{"formula": "layered hexagonal phase of Al0.67Sc0.33N with a gadolinium cation fraction of 16.7%, constrained to stay flat", "case": "zero pressure, one Al24Sc16Gd8N48 SQS", "xc": "DFT-LDA", "remark": "not checked against measurements", "energy relative to the wurtzite phase [meV per formula unit]": 75.6}
{"formula": "rock salt GaN with Yb on 4.17% of the cation sites", "case": "stress-free, one quasi-random Ga46Yb2N48 cell", "xc": "r2SCAN meta-GGA", "remark": "the same calculation in r2SCAN+rVV10 missed its lab check", "energy relative to the wurtzite phase [meV per formula unit]": 873.6}
{"formula": "zinc blende GaN with Sc on 50% of the cation sites", "case": "stress-free, one quasi-random Ga24Sc24N48 cell", "xc": "DFT (PBEsol)", "remark": "not checked against measurements", "energy relative to the wurtzite phase [meV per formula unit]": 97.8}
{"formula": "rock salt AlN with Sc on 33.3% of the cation sites", "case": "stress-free, one quasi-random Al32Sc16N48 cell", "xc": "r2SCAN meta-GGA", "remark": "the same calculation in r2SCAN+rVV10 missed its lab check", "energy relative to the wurtzite phase [meV per formula unit]": 89.1}
{"formula": "Mg-Ti co-doped h-BN-like AlN (25% Mg, 25% Ti of cation sites), constrained to be planar", "case": "zero pressure, one Al24Mg12Ti12N48 SQS", "xc": "DFT-LDA", "remark": "not checked against measurements", "energy relative to the wurtzite phase [meV per formula unit]": -27.1}
{"formula": "Er-substituted AlN in the zinc blende structure, with an Er cation site fraction of 16.7%", "case": "zero pressure, one Al40Er8N48 SQS", "xc": "r2SCAN meta-GGA", "remark": "not checked against measurements", "energy relative to the wurtzite phase [meV per formula unit]": 78.4}
{"formula": "layered hexagonal (held flat) Al0.75Sc0.25N with Gd on 16.7% of the cation sites", "case": "stress-free, one quasi-random Al28Sc12Gd8N48 cell", "xc": "DFT (PBEsol)", "remark": "not checked against measurements", "energy relative to the wurtzite phase [meV per formula unit]": 102.7}
{"formula": "Sr-Sn co-doped h-BN-like GaN (8.33% Sr, 8.33% Sn of cation sites), constrained to be planar", "case": "zero pressure, one Ga40Sr4Sn4N48 SQS", "xc": "DFT (PBEsol)", "remark": "not checked against measurements", "energy relative to the wurtzite phase [meV per formula unit]": 396.1}
{"formula": "rock salt GaN with In on 25% of the cation sites", "case": "stress-free, one quasi-random Ga36In12N48 cell", "xc": "DFT-LDA", "remark": "the same calculation in r2SCAN+rVV10 missed its lab check", "energy relative to the wurtzite phase [meV per formula unit]": 772.7}
{"formula": "layered hexagonal (held flat) GaN with Be on 6.25% of the cation sites and compensating vacancies on 2.08% of the N sites", "case": "stress-free, one quasi-random Ga45Be3N47 cell", "xc": "DFT-LDA", "remark": "not checked against measurements", "energy relative to the wurtzite phase [meV per formula unit]": 441.9}
{"formula": "zinc blende AlN co-doped with 16.7% Zn and 16.7% Zr on the cation sites", "case": "zero pressure, one Al32Zn8Zr8N48 SQS", "xc": "HSE06 on r2SCAN+rVV10 geometries", "remark": "not checked against measurements", "energy relative to the wurtzite phase [meV per formula unit]": 43.7}
{"formula": "zinc blende AlN co-doped with 16.7% Zn and 8.33% V on the cation sites", "case": "zero pressure, one Al36Zn8V4N48 SQS", "xc": "r2SCAN+rVV10", "remark": "not checked against measurements; a structure has almost no gap, so the k-mesh may be too coarse", "energy relative to the wurtzite phase [meV per formula unit]": 78.1}